Q: What does PBEsol give for ordered Ga$_{0.5}$In$_{0.5}$S (R$\bar{3}$m)?
A: The elastic constant C44 is 16.71 GPa, the Poisson's ratio (Hill average) is 0.351, the longitudinal speed of sound in a polycrystal is 4.117 km/s, the transverse speed of sound in a polycrystal is 1.974 km/s and the elastic Debye temperature is 242.6 K.

Q: What does PET-MAD-S 1.6 (machine-learned potential) give for Ga$_2$Po$_4$Sr (I422)?
A: The elastic constant C44 is 16.74 GPa, the highest zone-centre vibration of the computed cell is 203.9 cm⁻¹, the Poisson's ratio (Hill average) is 0.277, the longitudinal speed of sound in a polycrystal is 2.521 km/s, the transverse speed of sound in a polycrystal is 1.400 km/s and the elastic Debye temperature is 141.2 K.

Task: estimate the LDA result for AlGaNP (R3m).
Answer: elastic constant C44 54.16 GPa, Poisson's ratio (Hill average) 0.292, Vickers hardness (empirical estimate) 8.194 GPa, longitudinal speed of sound in a polycrystal 6.917 km/s, transverse speed of sound in a polycrystal 3.747 km/s and elastic Debye temperature 502.3 K

Q: What does MACE-MPA-0 (machine-learned potential) give for BaPdAgCd (R3m)?
A: The elastic constant C44 is 12.18 GPa, the Poisson's ratio (Hill average) is 0.300, the longitudinal speed of sound in a polycrystal is 2.885 km/s, the transverse speed of sound in a polycrystal is 1.541 km/s and the elastic Debye temperature is 169.3 K.